First-principles data

## wurtzite AlN (P63mc, No. 186), Co(Al) center, charge -1, spin 3/2, about C3v symmetry, nucleus: Al with 4 N at 1.89 Å, 4.99 Å from the atom with the most spin
r2SCAN on HSE06 geometries results
remark: the isotropic part lacks core polarization
isotropic ²⁷Al HFCC: 1.39 MHz
²⁷Al anisotropic hyperfine constant b (A∥ = a + 2b): 0.27 MHz

## alpha-Al2O3 (R-3c, No. 167), C(O)–Ge(Al) center, charge 0, spin 1/2, about C1 symmetry, nucleus: Al with 5 O at 1.88 to 2.03 Å and 1 C at 1.91 Å, 1.91 Å from the atom with the most spin
HSE06 results
remark: the isotropic part lacks core polarization
isotropic ²⁷Al HFCC: -23.8 MHz
²⁷Al anisotropic hyperfine constant b (A∥ = a + 2b): 2.22 MHz